Task: estimate the r²SCAN result for a free-standing 3.11 nm thick (111) film of NiSi2 [Fm-3m] (30 atomic layers, both faces Si-terminated and cut 0.78 Å above the next Ni layer, 300 K, current along [10-1], by projection on atomic spheres).
Answer: proportion of the total ballistic conductance G_bal in atomic plane 13 from the top (a plane of silicon) 1.8 %, proportion of the total ballistic conductance G_bal in atomic plane 14 from the top (a plane of nickel) 6.2 % and proportion of the total ballistic conductance G_bal in atomic plane 15 from the top (a plane of silicon) 1.8 %

Task: estimate the LC-ωPBE + transition-state theory with a kT/h prefactor result for an As DB (AsGaIn back-bonded) near Al₂O₃/In₀.₅Ga₀.₅As(001) with As termination (1.4 Å into the In0.5Ga0.5As from interface 2, the lower As-terminated (001) face of In0.5Ga0.5As against Al2O3, total charge 0, reaction: among the atoms of As• + H2O, a step that breaks O-H and forms As-H) (remark: one path at one site in one model; a more direct path may be much lower; not checked against measurements).
Answer: log10 of the ZPE-corrected reverse rate constant in s⁻¹ at 125 °C 8.3 and log10 of the ZPE-corrected reverse rate constant in s⁻¹ at 400 °C 10.4

Q: What does PW6B95-D3(BJ)//ωB97X-D3(BJ) give for the gas-phase ligand exchange RuCp2 + AlCl3 → RuCpCl + AlCpCl2 (remark: not checked against measurements)?
A: The enthalpy of the singlet transition state for step 1 of 2 relative to the separated reactants at 298 K is 62.2 kJ mol⁻¹.

Q: What does RPBE give for B in an interstitial position in alpha-Ti [#194] (ground-state configuration along the migration path) (remark: the same calculation in PBEsol missed its lab check)?
A: The lowest eigenvalue of the elastic dipole tensor (positive for lattice expansion) is 5.6 eV, the intermediate principal elastic dipole component (sign convention: positive = expansive) is 5.6 eV and the elastic dipole tensor, max. principal value (> 0 for expansion) is 8.9 eV.